Within DFT (PBE), monoclinic W2MoSi6 (C2/m) is found to have an a-axis length of 8.498 angstrom, a b lattice parameter of 3.226 angstrom, a unit cell dimension c of 9.671 angstrom, a mass per unit volume of 8.558 g/cm³, a mean distance to the closest neighbouring atom of 2.605 angstrom and an angle β between the conventional lattice vectors a and c of 112.3 deg.
Within DFT (PBEsol), Hf2W (Cmmm) (+2.4% uniaxial strain along [010]) is found to have an a-axis length of 3.257 angstrom, a b lattice parameter of 14.74 angstrom, a unit cell dimension c of 4.785 angstrom, a mass per unit volume of 15.63 g/cm³, a mean distance to the closest neighbouring atom of 2.810 angstrom and a minimum first-shell coordination distance d_min of W of 2.637 angstrom.
trigonal MgZn4O5 (P3m1) (+0.5% biaxial strain in the (0001) plane) was studied in DFT (PBEsol), where its a-axis length equals 3.264 angstrom, its unit cell dimension c equals 25.81 angstrom, its mass per unit volume equals 5.100 g/cm³, its mean distance to the closest neighbouring atom equals 1.976 angstrom, its minimum first-shell coordination distance d_min of Mg equals 1.965 angstrom and its maximum first-shell Mg–neighbour separation r_max equals 1.986 angstrom.
macedonite (PbTiO3) (-0.8% uniaxial strain along [110]) was studied in DFT (PBEsol), where its a-axis length equals 3.855 angstrom, its unit cell dimension c equals 4.260 angstrom, its mass per unit volume equals 7.948 g/cm³, its mean distance to the closest neighbouring atom equals 1.993 angstrom, its minimum first-shell coordination distance d_min of Ti equals 1.770 angstrom and its maximum first-shell Ti–neighbour separation r_max equals 1.964 angstrom. Experimentally, unstrained PbTiO3 (macedonite, tetragonal perovskite, P4mm) has a density of 7.82 g/cm³. Experimentally, unstrained PbTiO3 (tetragonal perovskite, P4mm) has a = 3.905 Å (293 K).
Within PBE+D3(BJ), monoclinic WMoSeTe3 (Pm) is found to have an a-axis length of 6.155 angstrom, a b lattice parameter of 3.431 angstrom, a unit cell dimension c of 13.27 angstrom, a mass per unit volume of 8.793 g/cm³, a mean distance to the closest neighbouring atom of 2.688 angstrom and an angle β between the conventional lattice vectors a and c of 90.16 deg.
Within DFT (PBEsol), Cd5SeTe4 (R3m) (-1.2% biaxial strain in the (0001) plane) is found to have an a-axis length of 4.483 angstrom, a unit cell dimension c of 56.06 angstrom, a mass per unit volume of 5.878 g/cm³, a mean distance to the closest neighbouring atom of 2.745 angstrom, a minimum first-shell coordination distance d_min of Cd of 2.635 angstrom and a maximum first-shell Cd–neighbour separation r_max of 2.813 angstrom.
rhombohedral In2AlGaO6 (R3) was studied in DFT (PBE), where its a-axis length equals 5.260 angstrom, its unit cell dimension c equals 13.77 angstrom, its mass per unit volume equals 6.375 g/cm³ and its mean distance to the closest neighbouring atom equals 1.974 angstrom.
trigonal VMo3N4 (P-3m1) (-1% biaxial strain in the (0001) plane) was studied in r2SCAN meta-GGA, where its a-axis length equals 2.807 angstrom, its unit cell dimension c equals 11.21 angstrom, its mass per unit volume equals 8.572 g/cm³, its mean distance to the closest neighbouring atom equals 2.127 angstrom, its minimum first-shell coordination distance d_min of V equals 2.095 angstrom and its maximum first-shell V–neighbour separation r_max equals 2.095 angstrom.
Within DFT (PBEsol), tetragonal K2CdHgI6 (P4/mmm) (at 4.5 GPa) is found to have an a-axis length of 5.609 angstrom, a unit cell dimension c of 11.26 angstrom, a mass per unit volume of 5.402 g/cm³, a mean distance to the closest neighbouring atom of 3.023 angstrom and an I-site bond length averaged over the 2 nearest neighbours of 2.808 angstrom.
A nanosheet of PbSn3O4 (+2.4% uniaxial strain along a shortest lattice vector) was studied in DFT (PBEsol), where its a-axis length equals 4.163 angstrom, its b lattice parameter equals 7.027 angstrom, its mean distance to the closest neighbouring atom equals 2.190 angstrom, its distance between the outermost atomic planes equals 2.397 angstrom, its minimum first-shell coordination distance d_min of Sn equals 2.143 angstrom and its maximum first-shell Sn–neighbour separation r_max equals 2.296 angstrom.
Within DFT (PBE), rhombohedral Sb (R-3m) (+1.2% uniaxial strain along [0001]) is found to have an a-axis length of 4.358 angstrom, a mass per unit volume of 6.364 g/cm³, a mean distance to the closest neighbouring atom of 2.943 angstrom, a minimum first-shell coordination distance d_min of Sb of 2.943 angstrom, a maximum first-shell Sb–neighbour separation r_max of 2.943 angstrom and a mean lateral strain ε_lat of -0.230 %. When unstrained Sb (antimony, A7 (arsenic type), R-3m) is measured, the density is 6.7 g/cm³. When unstrained Sb (trigonal, R-3m) is measured, a = 4.31 Å.
HgCdC2O6 (R-3) (+3% biaxial strain in the (0001) plane) was studied in DFT (PBE), where its a-axis length equals 5.219 angstrom, its unit cell dimension c equals 16.15 angstrom, its mass per unit volume equals 5.662 g/cm³, its mean distance to the closest neighbouring atom equals 1.523 angstrom, its minimum first-shell coordination distance d_min of Hg equals 2.454 angstrom and its maximum first-shell Hg–neighbour separation r_max equals 2.454 angstrom.